With r²SCAN-D4/SMD//B3LYP-D4, we obtain for Sn-O bond breaking (Sn-oxo resist model cluster: Sn(CH3)(OH)2-OSn(OH)2CH3, reagent: NH3, solvent: water) (plus 3 explicit H2O, etchant conc. 1 M, route beginning with attachment of the incoming group to the metal) (remark: this method missed its lab check; the change with temperature is unreliable; the metal has fewer neighbors than in many solids, so may react far more easily than its film; the metal may hold too few waters; ωB97M-V's barriers on metals are below measured ones; forms with a further bridge, which can be much lower, were left out) a log10 of the pseudo-first-order Eyring rate constant per bond in s⁻¹ at 80 °C and 1 mol/L etchant of 9.1.
Calculations on AlN constrained to the flat-layered hexagonal structure with Sc (41.7% of total cations) segregated to every second cation layer along [0001] (Al28Sc20N48 periodic cell, no epitaxial constraint, relaxed lattice) with DFT-r2SCAN (remark: not checked against measurements) yield an energy difference from the wurtzite phase, E − E_wurtzite of 90.6 meV per formula unit.